a-InGaZnO (In:Ga:Zn = 1:3:6), hydroxyl's O at an O vacancy holding two H (charge +2) by HSE06 on r²SCAN geometries (remark: such values missed their lab check; a learned potential made the glass; some sites aren't minima in HSE06; some sites include a lasting rearrangement of the glass) -> site-averaged magnitude of C_Q for ¹⁷O (8 sites) 5.57 MHz, 8-site minimum of the magnitude of C_Q = eQV_zz/h for O-17 4.41 MHz, 8-site maximum of the magnitude of C_Q = eQV_zz/h for O-17 7.56 MHz, 1σ spread in the magnitude of C_Q(¹⁷O) across 8 sites 1.18 MHz
amorphous gallium zinc oxide with an atomic Ga:Zn ratio of 1:2, O atom (of those within 4 Å) whose 1s level changes most at an O vacancy (charge +2) by HSE06 on r²SCAN geometries (remark: such values missed their lab check; a learned potential made the glass; most sites include a lasting rearrangement of the glass) -> site-averaged magnitude of C_Q for ¹⁷O (31 sites) 4.10 MHz, 31-site minimum of the magnitude of C_Q = eQV_zz/h for O-17 1.41 MHz, 31-site maximum of the magnitude of C_Q = eQV_zz/h for O-17 6.56 MHz, 1σ spread in the magnitude of C_Q(¹⁷O) across 31 sites 1.43 MHz, mean magnitude of the ¹⁷O quadrupolar coupling constant C_Q over the 5 sites coordinated by 2 Ga and 1 Zn 5.87 MHz, mean magnitude of the ¹⁷O quadrupolar coupling constant C_Q over the 4 sites coordinated by 2 Ga and 2 Zn 3.20 MHz
a-InGaZnO (In:Ga:Zn = 4:2:3), O atom (of those within 4 Å) whose 1s level changes most at an O vacancy holding two H (charge 0) by HSE06 on r²SCAN geometries (remark: such values missed their lab check; a learned potential made the glass) -> site-averaged magnitude of C_Q for ¹⁷O (6 sites) 3.83 MHz, 6-site minimum of the magnitude of C_Q = eQV_zz/h for O-17 1.69 MHz, 6-site maximum of the magnitude of C_Q = eQV_zz/h for O-17 5.90 MHz, 1σ spread in the magnitude of C_Q(¹⁷O) across 6 sites 1.93 MHz
a-InGaZnO (In:Ga:Zn = 3:2:1), O atom (of those within 4 Å) whose 1s level changes most at an O vacancy (charge 0) by HSE06 on r²SCAN geometries (remark: such values missed their lab check; a learned potential made the glass; some sites may ionize in a larger cell; some sites aren't minima in HSE06; some sites include a lasting rearrangement of the glass) -> site-averaged magnitude of C_Q for ¹⁷O (32 sites) 4.27 MHz, 32-site minimum of the magnitude of C_Q = eQV_zz/h for O-17 2.03 MHz, 32-site maximum of the magnitude of C_Q = eQV_zz/h for O-17 6.05 MHz, 1σ spread in the magnitude of C_Q(¹⁷O) across 32 sites 1.26 MHz, mean magnitude of the ¹⁷O quadrupolar coupling constant C_Q over the 7 sites coordinated by 2 In and 1 Ga 4.69 MHz, ¹⁷O quadrupole coupling constant magnitude C_Q averaged over the 3 sites where the ¹⁷O bonds to 3 In 5.54 MHz
amorphous In-Ga-Zn oxide (In:Ga:Zn = 3:1:1), O atom (of those within 4 Å) whose 1s level changes most at interstitial H (charge -1) by r2SCAN (remark: such values missed their lab check; a learned potential made the glass; some sites aren't minima in HSE06; some sites include a lasting rearrangement of the glass; most sites probably have a lower form) -> mean magnitude of the ¹⁷O quadrupolar coupling constant C_Q over the 3 sites coordinated by 3 In and 1 Zn 3.69 MHz, ¹⁷O quadrupole coupling constant magnitude C_Q averaged over the 5 sites where the ¹⁷O bonds to 4 In 2.60 MHz, mean magnitude of the ¹⁷O quadrupolar coupling constant C_Q over the 3 sites coordinated by 1 In and 2 Ga 4.56 MHz, mean ¹⁷O abs(C_Q), 3 sites bonded to 1 In, 1 Ga and 1 Zn 4.47 MHz